Simulation summary

Ti6O in P-31m, no. 162, +2% (11-20) biaxial strain by LDA → mean density of states in a window of roughly ±0.2 eV centred on E_F 0.888 states/eV per atom
TiMo in Fd-3m, no. 227 by PBEsol → mean density of states in a window of roughly ±0.2 eV centred on E_F 1.539 states/eV per atom, average Fermi velocity 3.928 10⁵ m/s, Drude plasma energy ħω_p averaged over directions 6.950 eV, ⟨ρλ⟩ (orientational average) 4.553 10⁻¹⁶ Ω m²
SrSb in P63/mmc, no. 194 by BLYP → formation energy -1.12 eV per atom
HfTaGaC in P-3m1 by HSE06 → calculated band gap 0.00 eV
Ba3La in P-6m2, no. 187 by r²SCAN → formation energy 0.13 eV per atom
CaZn3Ge in P4mm by HSE06 → minimum optical phonon frequency ω_min at the Γ point (imaginary modes negative) 74.25 1/cm
aluminium sulfide in Pbcn, no. 60 by HSE06 (remark: without LO-TO splitting) → highest-frequency Γ mode without LO–TO splitting 446 1/cm
Cu2HgSiSTe2Se in Cm, no. 8, +3.6% [001]/[010] shear strain by optB86b-vdW (remark: doubtful: the gap is so narrow that the bands may be crossed or inverted) → calculated band gap 0.09 eV